Simulation summary

crystal & space group & case & functional & remark & result \\
\hline
β-trisilicon tetranitride & - & O$_{\mathrm{N}}$ center, on N bonded to 3 Si at 1.74 Å on average, magnetization 1 μB per cell at charge -2 and 0 μB per cell at charge -3, not the lowest-energy form at charge -3 & r2SCAN meta-GGA & it has rearranged away from the named sites; one charge is never the lowest (negative U); such energies were too low in their lab check & vertical photoionization energy (electron release from charge -3) 1.67 eV; vertical emission energy if radiative (hole capture at charge -3) 3.31 eV \\
monoclinic hafnium(IV) oxide & - & V$_{\mathrm{Hf}}$ center, total spin moment of 1 μB in the +1 charge state and 0 μB in the 0 charge state & HISS & the same atoms are lower as another defect; the host also self-traps holes; such values missed their lab check & vertical photoionization energy (hole release from charge +1) 2.85 eV \\
α-quartz silicon(IV) oxide & P3$_2$21 & Ga$_{\mathrm{Si}}$-H$_{\mathrm{i}}$, total spin moment of 0 μB in the 0 charge state and 1 μB in the -1 charge state & r2SCAN meta-GGA & it has rearranged away from the named sites; one charge is never the lowest (negative U); such energies were too low in their lab check & vertical photoionization energy (electron release from charge -1) 2.96 eV; vertical emission energy if radiative (hole capture at charge -1) 3.64 eV \\
corundum (aluminum(III) oxide) & - & Sb$_{\mathrm{Al}}$ center, total spin moment of 0 μB in the 0 charge state and 1 μB in the -1 charge state & HISS & such values missed their lab check & vertical photoionization energy (electron release from charge -1) 3.84 eV; vertical emission energy if radiative (hole capture at charge -1) 5.61 eV \\
β-gallium sesquioxide & C2/m & C$_{\mathrm{i}}$ center, total spin moment of 0 μB in the +2 charge state and 1 μB in the +1 charge state & HISS & one charge is never the lowest (negative U); such values missed their lab check & vertical photoionization energy (electron release from charge +1) 2.56 eV \\
monoclinic ZrO2 & P21/c & S on O's site, on the O site with 3 Zr neighbours at a mean 2.09 Å, net spin 0 μB at charge +6 and 1 μB at charge +5, in a metastable form at charge +6 & r2SCAN meta-GGA & it has rearranged away from the named sites; one charge is never the lowest (negative U); an unsure charge correction; the host also self-traps holes; such energies were too low in their lab check & vertical photoionization energy (hole release from charge +6) 3.40 eV \\